Within PBEsol, Ca2HgO3 (R-3m) is found to have a hole conductivity effective mass (directional harmonic mean) of 1.062 mₑ, a modulus of rigidity (Hill average) of 20.03 GPa, an isotropic Young's modulus in the Voigt–Reuss–Hill (VRH) scheme of 55.94 GPa, an elastic stiffness c11 of 129.4 GPa and an elastic stiffness c12 of 50.74 GPa.